Benchmark for alluaudite NaMnFe2(PO4)3

Density
- calculated, r2SCAN+U: 3.58 g/cm³
- lab: 3.62 g/cm³ (alluaudite, calculated from X-ray cell)